First-principles data

Within hybrid DFT (HSE06), BeZn4S5 (I-4m2) is found to have a computed Eg^dir of 3.775 eV.
trigonal GaHNaSb (P3m1) was studied in DD-RSH-CAM, where its computed Eg^dir equals 1.840 eV.
Within DFT (PBEsol), Mg2Cd3Se5 (R-3m) is found to have a computed Eg^dir of 0.605 eV.
SrLa2S2H4 (I4/mmm) was studied in M06-2X, where its computed Eg^dir equals 4.986 eV.